Calculated properties

PBEsol run on orthorhombic tridymite (SiO₂) (No. 20), under uniaxial strain of +1% in the [100] direction finished: electron effective mass = 0.56 m₀ [experiment: SiO2 (amorphous): electron mass = 0.5 m_e (film, tunnelling effective mass, thermally grown thin oxide, Fowler-Nordheim tunnelling)]
PBE run on HfZrSeS3O2, sheet, -1% biaxial strain in its plane finished: electron effective mass = 0.81 m₀
PBE run on scandium indium gallium nitride (Sc₂InGaN₄) (No. 25) finished: electron effective mass = 0.45 m₀
LDA run on lead mercury sulfide (PbHgS₂) (No. 156) finished: electron effective mass = 0.19 m₀
rev-vdW-DF2 run on Al3Nb3N8 (Pm), on the lattice of Al3V3N8 finished: electron effective mass = 0.89 m₀
r²SCAN run on zircon-type ScPO₄, under uniaxial strain of -1.5% in the [110] direction (remark: doubtful) finished: electron effective mass = 2.42 m₀
PBEsol run on K2GeAs2 (Ibam), +3% biaxial strain in the (001) plane, other dimensions held (remark: doubtful) finished: electron effective mass = 1.06 m₀
rev-vdW-DF2 run on hexagonal Ge₂Sb₂Te₅ (No. 164) (remark: doubtful: the gap is so narrow that the bands may be inverted) finished: electron effective mass = 0.11 m₀
PBE+D3(BJ) run on ZrTiN₂I₂ (No. 25) finished: electron effective mass = 0.34 m₀
r²SCAN run on Ca₂TiSiO₆ (No. 225), (001) in-plane biaxial strain of +4.5%, no out-of-plane cell relaxation finished: electron effective mass = 1.31 m₀
r²SCAN run on vanadium nickel aluminum oxide (VNi₂AlO₆) (No. 146) (remark: doubtful) finished: electron effective mass = 2.44 m₀
optB88-vdW run on HfZrCl8 (P-1), -3.6% biaxial strain in the (100) plane, other dimensions held finished: electron effective mass = 2.94 m₀
LDA run on CsPbBrCl₂ perovskite (No. 123) finished: electron effective mass = 0.17 m₀
PBEsol run on GaB₂Al₃P₆ (No. 157) finished: electron effective mass = 0.36 m₀
PBE run on scandium indium nitride (Sc₇InN₈) (No. 12), under uniaxial strain of +2.25% in the [010] direction, other dimensions fixed finished: electron effective mass = 0.30 m₀
PBE run on barium titanium tin oxide (Ba₂TiSnO₆) (No. 38), under uniaxial strain of +2% in the [001] direction finished: electron effective mass = 0.48 m₀
PBEsol+D3(BJ) run on MgAl₂SiO₆ (No. 164), (0001) plane strained biaxially by +3% finished: electron effective mass = 0.42 m₀
PBE run on tantalum niobium oxide (Ta₃NbO₁₀) (No. 38), under uniaxial strain of +1.5% in the [100] direction, other dimensions fixed finished: electron effective mass = 0.84 m₀
PBEsol run on Ge2HfSiO6 (I4mm), at 6 GPa finished: electron effective mass = 0.36 m₀
GLLB-SC run on CdZn3Te4 (Cm), -1.5% biaxial strain in the (001) plane finished: electron effective mass = 0.11 m₀
GLLB-SC run on CaZn2P2 (P-3m1), +0.75% biaxial strain in the (11-20) plane finished: electron effective mass = 0.32 m₀
rev-vdW-DF2 run on h-BN (No. 194), (0001) in-plane biaxial strain of +1%, no out-of-plane cell relaxation finished: electron effective mass = 0.52 m₀
LDA run on W2Mo2Se5Te3 (P3m1), +3.6% shear strain between [11-20] and [1-100] (remark: doubtful: the gap is so narrow that the bands may be inverted) finished: electron effective mass = 0.69 m₀
revPBE run on Cs₂HBr (No. 123) finished: electron effective mass = 0.40 m₀